{"formula": "α-cristobalite SiO2(101) surface with 4.9 single silanol groups/nm²", "case": "reaction O-H* + SiH3(NEt2) → O-SiH3* + HNEt2 (first ligand exchange), 1.63 nm² cell", "xc": "RPBE//r²SCAN+rVV10", "remark": "not checked against measurements", "adsorption energy before reaction (negative if bound) [eV]": 0.01, "reaction energy (from the separated reactants to the separated products) [eV]": -0.65, "reaction energy (from the separated reactants to the separated products, at the best site found) [eV]": -0.64, "reaction energy (from the separated reactants to the adsorbed products, before desorption) [eV]": -0.34, "desorption energy of the gaseous product [eV]": -0.31}
{"formula": "β-Si3N4(0001) slab capped with 6.0 NH2/nm² and 6.0 NH/nm²", "case": "etch step (*N)2(*NH)SiH + HCl(g) → (*N)2(*NH)SiCl + H2(g) (HCl replacing H), 1.50 nm² cell", "xc": "HSE06-D3(BJ)//r²SCAN+rVV10 with a CCSD(T) cluster correction", "remark": "not checked against measurements; a proton is already shared or passed in the adsorbed state", "adsorption energy before reaction (negative if bound) [eV]": -0.98}
{"formula": "Ge(100)-(2×1), with one H on each dimer atom", "case": "reaction Ge-H* + SiH2Cl2 → Ge-Cl* + SiH3Cl (ligand's swap with surface hydrogen), 1.28 nm² cell", "xc": "rev-vdW-DF2//r²SCAN+rVV10", "remark": "not checked against measurements", "adsorption energy before reaction (negative if bound) [eV]": -0.26, "reaction energy (from the separated reactants to the separated products) [eV]": 0.09, "reaction energy (from the separated reactants to the adsorbed products, before desorption) [eV]": -0.17, "desorption energy of the gaseous product [eV]": 0.26}
{"formula": "H-capped Si(110) surface, one H per top-layer Si atom", "case": "reaction Si-H* + SiH3(NiPr2) → Si-SiH3* + HNiPr2 (ligand exchange on a hydrogen-ended surface), 1.25 nm² cell", "xc": "ωB97M-V//r²SCAN+rVV10", "remark": "not checked against measurements", "adsorption energy before reaction (negative if bound) [eV]": -0.56, "reaction energy (from the separated reactants to the separated products) [eV]": 0.13, "reaction energy (from the separated reactants to the adsorbed products, before desorption) [eV]": -0.26, "desorption energy of the gaseous product [eV]": 0.39}